- amorphous SiO2 film surface with an areal OH density of 4.1/nm², tricarbonyl(cycloheptatriene)molybdenum adsorbed on a full inhibitor layer of butylphosphonic acid (bound by BuPO3H2 + OH* → PC4H10O3* + H2O; 3.4 per nm²), 1.45 nm² cell: transition-state theory on HSE06-D3(BJ)//r²SCAN+rVV10 (remark: not checked against measurements; one patch of a glass that a learned potential made; the slab has a lower form; with estimated vibrations) Arrhenius activation energy of molecular desorption (250 °C) 0.56 eV, log10 of the rate constant of molecular desorption in s⁻¹ (150 °C) 11.3, log10 of the rate constant of molecular desorption in s⁻¹ (250 °C) 12.6
- germanium [P63/mmc], (0001) I2 intrinsic stacking fault: HSE06 on r²SCAN geometries fault energy -76.3 mJ/m²
- vacuum-separated HfO2 (101) slab containing 8 cation planes and constructed from the non-centrosymmetric orthorhombic structure (space group Pca2_1), polar axis c, with 5 H2O taken up on each face per 36 Å² cell: LDA on r²SCAN+rVV10 geometries (remark: not checked against measurements; it may have no barrier to the lower form; some molecules are loosely bound and turn easily; sensitive to the arrangement of H; only metastable) vacuum level at the polarization's positive face minus that at its negative face -2.82 eV
- gas-phase reaction FeCl⁻ → Fe⁻ + Cl: ωB97M-V//ωB97X-D3(BJ) (remark: not checked against measurements) dissociation energy at 0 K 4.98 eV
- ZnEt2 adsorbed on AlN(0001), with NH2 on three in four of the top Al atoms and NH3 on the rest, coverage 1.00 per nm², intact: r²SCAN+rVV10 (remark: not checked against measurements; the slab has an unscreened polarization field) adsorption energy (negative if bound) -0.59 eV
- single gas-phase pair of neutral Cu and Re atoms, lowest electronic state found, relative to the separate atoms: scalar-relativistic LDA (remark: not checked against measurements; lacks spin-orbit coupling, which matters here) interaction energy (1.6 Å apart) 6.590 eV, interaction energy (1.8 Å apart) 0.942 eV, interaction energy (2 Å apart) -1.319 eV, interaction energy (2.2 Å apart) -2.036 eV
- rhombohedral perovskite lanthanum aluminate, H hopping between interstitial positions, path: the lowest for long-range travel within one plane, charge -1: r2SCAN (remark: rough, as the host's stress is far from linear; a rival form or path lies close; not checked against measurements) lowest principal value of the saddle's elastic dipole less the ground state's orientation average (positive if it expands the crystal) -3.8 eV, middle principal value of the saddle's elastic dipole less the ground state's orientation average (positive if it expands the crystal) 4.6 eV, highest principal value of the saddle's elastic dipole less the ground state's orientation average (positive if it expands the crystal) 21.4 eV
- amorphous GaZnO_x (Ga/Zn = 1/1), Ga atom (bonded to 4 O; to 5 O without the defect; 3.67 Å from the defect) at interstitial H (charge +1; as a hydroxyl; nearest metals Zn at 2.4 Å, Zn at 2.4 Å, Zn at 2.5 Å, Ga at 2.6 Å and Ga at 2.7 Å): LAK on r²SCAN geometries (remark: such values missed their lab check; a learned potential made the glass; includes a lasting rearrangement of the glass) quadrupole coupling C_Q of ⁷¹Ga 11.0 MHz
- an O vacancy holding one H in amorphous In-Ga-Zn oxide (In:Ga:Zn = 1:4:1), charge +1, with H bonded to Ga at 1.63 Å, Ga at 1.82 Å, and 2.50 Å from the nearest O: r2SCAN (remark: a learned potential made the glass; this method's wavenumbers just missed their lab check) highest harmonic wavenumber of H 1763 cm-1, Bader charge of H -0.47 e
- W2CoB2 [Immm]: TASK (remark: not checked against measurements) ballistic conductance per area (across the (001) plane) 0.552 ×10¹⁵ S/m², ballistic conductance per area (across the (100) plane) 0.735 ×10¹⁵ S/m², ballistic conductance per area (across the (010) plane) 0.819 ×10¹⁵ S/m², ballistic conductance per area (across the (110) plane) 0.750 ×10¹⁵ S/m², ballistic conductance per area (across the (101) plane) 0.709 ×10¹⁵ S/m², ballistic conductance per area (across the (011) plane) 0.751 ×10¹⁵ S/m²
- the reaction Ir(Me-amd)(CO)2* + H* → Ir(CO)2* + HMe-amd* on Al/Ir-terminated IrAl(110), HMe-amd: N,N'-dimethylacetamidine, Me-amd: N,N'-dimethylacetamidinate: harmonic transition-state theory on optB88-vdW//rev-vdW-DF2 (remark: the same calculation in rev-vdW-DF2 missed its lab check on barriers; the saddle is only one stage's, and another may be higher; DFT didn't follow the whole path) log10 of the forward rate constant in s⁻¹ (200 °C, per site at unit coverages) 1.9, log10 of the forward rate constant in s⁻¹ (300 °C, per site at unit coverages) 3.8, log10 of the forward rate constant in s⁻¹ (400 °C, per site at unit coverages) 5.1, log10 of the backward rate constant in s⁻¹ (300 °C, per site at unit coverages) 5.9
- rutile TiO2 with 1 Ba for Ti and 1 O vacancy in 12 formula units, lowest arrangement found, stress-free, space group P1, the ideal rutile cell's axes a ≤ b, single domain at 0 K and fixed strain: r²SCAN+rVV10 with PBEsol's Born charges and ε∞ (remark: this method missed its lab check; the rutile cell is probably only metastable; the rutile cell is partly reconstructed; the rutile cell can't hold a distortion that may lower it; the cell is polar, so this may be a frozen ferroelectric's response; undoped rutile TiO2 comes out much too soft) mean static permittivity 74.0, static permittivity along a 57.8, static permittivity along b 63.5, static permittivity along c 101